Compound	Symmetry	System	Method	Result
Ta2Nb2FePt	Cmme, #67	(1,1) superlattice	r2SCAN meta-GGA	average distance d_avg from Pt to the 10 nearest atoms 2.686 angstrom
Co2CuPtNi2Si6	Pc	2 + 2 superlattice	r2SCAN meta-GGA	average distance d_avg from Pt to the 10 nearest atoms 2.593 angstrom; average distance d_avg from Cu to the 10 nearest atoms 2.567 angstrom